Crystal & Case & Theory & Remark & Result \\
\hline
gaseous TiH(NHMe)3 & name: hydridotris(methylamido)titanium & ωB97M-V//ωB97X-D3(BJ) & - & change in the cation's energy on relaxing from the neutral's geometry (the cation is rearranged) -2.70 eV \\
gaseous Sr(C5Me5)2 & name: bis(pentamethylcyclopentadienyl)strontium & ωB97M-V//ωB97X-D3(BJ) & - & change in the cation's energy on relaxing from the neutral's geometry -0.41 eV \\
gaseous CClBrI & name: bromochloroiodomethyl radical & ωB97M-V//ωB97X-D3(BJ) & - & change in the cation's energy on relaxing from the neutral's geometry -0.28 eV; change in the anion's energy on relaxing from the neutral's geometry -1.11 eV \\
gaseous PF5 & name: phosphorus pentafluoride & ωB97M-V//ωB97X-D3(BJ) & - & change in the cation's energy on relaxing from the neutral's geometry (the cation is in loosely held pieces) -2.09 eV \\
gaseous WO2(NH2) & name: amidodioxotungsten & ωB97M-V//ωB97X-D3(BJ) & - & change in the cation's energy on relaxing from the neutral's geometry -0.55 eV; change in the anion's energy on relaxing from the neutral's geometry -0.13 eV \\
gaseous Ru(C2Me2)(CO)4 & name: (2-butyne)tetracarbonylruthenium & ωB97M-V//ωB97X-D3(BJ) & - & change in the cation's energy on relaxing from the neutral's geometry -1.04 eV \\
gaseous GaBr & name: gallium monobromide & ωB97M-V//ωB97X-D3(BJ) & - & change in the cation's energy on relaxing from the neutral's geometry -0.03 eV; change in the anion's energy on relaxing from the neutral's geometry -0.14 eV \\
gaseous SiH2(NCO) & name: dihydrido(isocyanato)silicon & ωB97M-V//ωB97X-D3(BJ) & - & change in the cation's energy on relaxing from the neutral's geometry -1.04 eV; change in the anion's energy on relaxing from the neutral's geometry -0.65 eV \\
gaseous Co(O)H2 & name: dihydridooxocobalt & ωB97M-V//ωB97X-D3(BJ) & a species has a lower, rearranged form; the neutral has a lower form & change in the cation's energy on relaxing from the neutral's geometry (the cation is rearranged) -5.90 eV \\
gaseous TaFCl4 & name: tetrachlorofluorotantalum & ωB97M-V//ωB97X-D3(BJ) & - & change in the cation's energy on relaxing from the neutral's geometry -1.06 eV; change in the anion's energy on relaxing from the neutral's geometry -0.72 eV \\
gaseous HfH2F & name: fluorodihydridohafnium & ωB97M-V//ωB97X-D3(BJ) & a structure keeps a stray imaginary mode & change in the cation's energy on relaxing from the neutral's geometry -0.56 eV; change in the anion's energy on relaxing from the neutral's geometry -0.04 eV \\
gaseous PbI4 & name: lead tetraiodide & ωB97M-V//ωB97X-D3(BJ) & - & change in the cation's energy on relaxing from the neutral's geometry -0.69 eV; change in the anion's energy on relaxing from the neutral's geometry -0.84 eV \\
gaseous Mo(NtBu)2H & name: bis(tert-butylimido)hydridomolybdenum & ωB97M-V//ωB97X-D3(BJ) & - & change in the cation's energy on relaxing from the neutral's geometry -0.50 eV \\
gaseous ZnEtCl & name: chloro(ethyl)zinc & ωB97M-V//ωB97X-D3(BJ) & - & change in the cation's energy on relaxing from the neutral's geometry -0.61 eV \\
gaseous CoF & name: cobalt monofluoride & ωB97M-V//ωB97X-D3(BJ) & a ground state's spin is unsure; spin-contaminated & change in the cation's energy on relaxing from the neutral's geometry -0.07 eV; change in the anion's energy on relaxing from the neutral's geometry -0.05 eV \\
gaseous Ta(SH)2 & name: bis(sulfanyl)tantalum & ωB97M-V//ωB97X-D3(BJ) & a ground state's spin is unsure & change in the cation's energy on relaxing from the neutral's geometry (the cation is rearranged) -1.25 eV; change in the anion's energy on relaxing from the neutral's geometry -0.14 eV \\